BiInIr (No. 216), (110) surface, slab thickness = 4.6 Å | PET-OMAD-S (machine-learned potential) | surface energy: 0.79 J m⁻²
Al$_5$InN$_6$ (No. 156), Ge$_{In}$ center, substituted fraction x = 1/4 | HSE06 (remark: doubtful) | total spin magnetic moment of the cell: 0.000 Bohr magnetons | maximum local spin moment: 0.000 Bohr magnetons
α-quartz SiO2 (P3121), (0001) surface, 5.5 Å film | PBE | surface energy: 2.16 J m⁻²; vs observed: SiO2 (quartz, P3121): mean surface energy 0.78 J/m² (powder)
B20 NiSi (P213), (001) surface, 6.8 Å film | PBE | surface energy: 0.87 J m⁻²
AgAuLi$_7$N$_3$ (No. 160) | PBEsol | calculated energy band gap: 0.32 eV
CN$_2$Ta$_3$ (No. 155) | LAK | density of states within about 0.4 eV of the Fermi energy: 0.443 states/eV per atom | enthalpy of mixing ΔH$_{mix}$ from the P-6m2 end members TaN and TaC: -24.04 meV/atom
Ga4AlP2As3 (Cm), Sb substituting for As (site 2 of 3), 1 in 9 | PBEsol+D3 (remark: doubtful: it includes the strain energy of another functional's geometry) | substitution energy: 0.62 eV
In$_5$N$_2$P$_3$ (No. 44), (100) surface, slab thickness = 7.8 Å | PBEsol | ionisation energy: 5.24 eV